First-principles data

According to HSE06, the F(O)-As(Si) complex in α-quartz SiO2 (charge -1, spin 1/2, about C1 symmetry, nucleus: O with 1 Si at 1.58 Å and 1 As at 1.90 Å, part of the defect, 1.9 Å from the atom with the most spin) (remark: this charge is never the stable one) has an a_iso(¹⁷O) of -25.0 MHz, a ¹⁷O anisotropic hfi parameter (A∥ − a)/2 of -12.0 MHz, an electric quadrupole interaction constant eQV_zz/h of O-17 of -3.79 MHz, a η_Q of 0.76, a spin density integrated over the atom's Voronoi cell of 0.076 electrons and an integrated s spin density inside the atomic PAW sphere of 0.003 electrons.

At the HSE06 level, the point defect Os(Ga) in monoclinic InGaZnO4 [P2/m, #10] (Ga and Zn ordered in rows, charge +2, spin 1/2, about Cs symmetry, nucleus: O with 1 Ga at 1.93 Å, 2 Zn at 2.05 Å and 1 Os at 2.06 Å, 2.06 Å from the atom with the most spin) shows an a_iso(¹⁷O) of 2.29 MHz, a ¹⁷O anisotropic hfi parameter (A∥ − a)/2 of -3.63 MHz, an electric quadrupole interaction constant eQV_zz/h of O-17 of -2.26 MHz, a η_Q of 0.51, a spin density integrated over the atom's Voronoi cell of 0.021 electrons and an atomic p spin population ρ_p (PAW sphere) of 0.007 electrons.

At the r²SCAN on HSE06 geometries level, the point defect W(Hf) in m-HfO2 (charge -2, spin 1, about C1 symmetry, nucleus: O with 3 Hf at 2.06 to 2.13 Å, 2.8 Å from the atom with the most spin) (remark: this charge is never the stable one; in a test radical the isotropic part was over 25% off the all-electron value) shows an a_iso(¹⁷O) of -13.2 MHz and a ¹⁷O anisotropic hfi parameter (A∥ − a)/2 of -1.34 MHz.

At the PBEsol on HSE06 geometries level, Sn on Zr's site in monoclinic ZrO2 [P21/c] (charge +1, spin 1/2, about C1 symmetry, nucleus: O with 3 Zr at 2.04 to 2.18 Å, 2.87 Å from the atom with the most spin) shows an a_iso(¹⁷O) of -3.18 MHz, a ¹⁷O anisotropic hfi parameter (A∥ − a)/2 of -9.21 MHz, an electric quadrupole interaction constant eQV_zz/h of O-17 of -1.12 MHz and a spin density integrated over the atom's Voronoi cell of 0.059 electrons.

According to DD-PBE0 on HSE06 geometries, the point defect H(i) in theta-Al2O3 (charge 0, spin 1/2, about Cs symmetry, nucleus: O with 3 Al at 1.76 to 1.83 Å, 2.46 Å from the atom with the most spin) (remark: this charge is never the stable one) has an a_iso(¹⁷O) of -32.9 MHz, a ¹⁷O anisotropic hfi parameter (A∥ − a)/2 of -6.96 MHz, an electric quadrupole interaction constant eQV_zz/h of O-17 of 3.61 MHz and a spin density integrated over the atom's Voronoi cell of 0.040 electrons.

According to r²SCAN on HSE06 geometries, the v(O)-v(Mg) complex in rocksalt MgO (charge -1, spin 1/2, about C4v symmetry, nucleus: O with 6 Mg at 2.09 to 2.13 Å, 3.66 Å from the atom with the most spin, mean of 4 alike) (remark: in a test radical the isotropic part was over 25% off the all-electron value) has an a_iso(¹⁷O) of -17.3 MHz and a ¹⁷O anisotropic hfi parameter (A∥ − a)/2 of -3.04 MHz.

At the HSE06 level, a vacancy of Hf next to interstitial H in HfSiO4 [I41/amd] (charge 0, spin 1/2, about C1 symmetry, nucleus: O with 1 Si at 1.70 Å and 1 Hf at 2.40 Å, with the most spin) (remark: this charge is never the stable one) shows an a_iso(¹⁷O) of -40.5 MHz, a ¹⁷O anisotropic hfi parameter (A∥ − a)/2 of -131 MHz, an electric quadrupole interaction constant eQV_zz/h of O-17 of -14.8 MHz, a η_Q of 0.31, a spin density integrated over the atom's Voronoi cell of 0.890 electrons and an integrated s spin density inside the atomic PAW sphere of 0.012 electrons.

At the PBEsol on HSE06 geometries level, Fe on Ti's site in anatase TiO2 [I41/amd] (charge +2, spin 2, about Cs symmetry, nucleus: O with 3 Ti at 1.91 to 2.00 Å, 4.28 Å from the atom with the most spin, mean of 2 alike) (remark: a lower, rearranged state exists) shows an a_iso(¹⁷O) of -1.27 MHz, a ¹⁷O anisotropic hfi parameter (A∥ − a)/2 of -1.86 MHz, an electric quadrupole interaction constant eQV_zz/h of O-17 of -0.90 MHz and a spin density integrated over the atom's Voronoi cell of 0.045 electrons.

At the DD-PBE0 on HSE06 geometries level, the point defect Mg(In) in bixbyite In2O3 [Ia-3, #206] (charge +1, spin 1, on the In site with 6 O at a mean 2.19 Å, about C1 symmetry, nucleus: O with 1 Mg at 2.20 Å and 2 In at 2.20 to 2.30 Å, with the most spin) (remark: a lower, rearranged state exists) shows an a_iso(¹⁷O) of -19.9 MHz, a ¹⁷O anisotropic hfi parameter (A∥ − a)/2 of -58.7 MHz, an electric quadrupole interaction constant eQV_zz/h of O-17 of -13.9 MHz and a spin density integrated over the atom's Voronoi cell of 0.790 electrons.

At the PBEsol on HSE06 geometries level, the v(Al)-O(N) complex in 2H-AlN (charge +1, spin 3/2, about Cs symmetry, nucleus: O with 3 Al at 1.83 to 1.84 Å, part of the defect, 3.49 Å from the atom with the most spin) (remark: a state with opposed spins is lower; the ground state is unsure) shows an a_iso(¹⁷O) of -0.67 MHz, a ¹⁷O anisotropic hfi parameter (A∥ − a)/2 of -1.02 MHz, an electric quadrupole interaction constant eQV_zz/h of O-17 of 2.67 MHz and a spin density integrated over the atom's Voronoi cell of 0.021 electrons.

At the DD-PBE0 on HSE06 geometries level, the point defect v(O) in monoclinic HfZrO4 [Pc, #7] (polar orthorhombic phase, Hf and Zr in alternate (001) planes, charge -1, spin 1/2, on the O site with 2 Hf and 2 Zr at a mean 2.19 Å, about C1 symmetry, nucleus: O with 2 Hf at 2.11 to 2.23 Å and 2 Zr at 2.15 to 2.25 Å, 2.15 Å from the atom with the most spin) shows an a_iso(¹⁷O) of -3.67 MHz, a ¹⁷O anisotropic hfi parameter (A∥ − a)/2 of -2.32 MHz, an electric quadrupole interaction constant eQV_zz/h of O-17 of -1.45 MHz and a spin density integrated over the atom's Voronoi cell of 0.034 electrons.

According to DD-PBE0 on HSE06 geometries, the point defect Ru(Zn) in wurtzite ZnO [P6_3mc, #186] (charge +3, spin 1/2, about Cs symmetry, nucleus: O with 1 Ru at 1.84 Å and 3 Zn at 2.12 to 2.17 Å, 1.84 Å from the atom with the most spin, mean of 2 alike) has an a_iso(¹⁷O) of -2.62 MHz, a ¹⁷O anisotropic hfi parameter (A∥ − a)/2 of -6.89 MHz, an electric quadrupole interaction constant eQV_zz/h of O-17 of 6.46 MHz and a spin density integrated over the atom's Voronoi cell of 0.014 electrons.

At the DD-PBE0 on HSE06 geometries level, the point defect Cu(Si) in sinoite (Si2N2O) (charge +1, spin 2, about C1 symmetry, nucleus: O with 1 Si at 1.61 Å and 1 Cu at 1.78 Å, 1.78 Å from the atom with the most spin) shows an a_iso(¹⁷O) of -10.8 MHz, a ¹⁷O anisotropic hfi parameter (A∥ − a)/2 of 4.46 MHz and a spin density integrated over the atom's Voronoi cell of 0.197 electrons.